Calculated properties

HSE06 on r2SCAN geometries gives a Zn atom (neighbours O at 1.88, 1.88 and 2.07 Å; H at 1.64 Å; nearest metal Zn at 2.78 Å; 1.64 Å from the defect) at an O vacancy holding two H (charge +1; as two H on metals; the missing O was bonded to 2 Ga and 2 Zn; nearest metals Ga at 1.8 Å, Zn at 2.1 Å, Ga at 2.7 Å, Zn at 3.0 Å and Zn at 3.6 Å) in low-density non-crystalline InGaZnO$_{4}$ (mass density 5.24 g/cm³) (remark: a learned potential made the glass; the structure isn't a minimum in HSE06; this form is never the stable one in HSE06) a s-orbital spin population in the atom's PAW sphere of -0.009 electrons, a p-projected spin density integrated over the atomic PAW sphere of 0.037 electrons and a d-orbital spin population in the atom's PAW sphere of 0.086 electrons.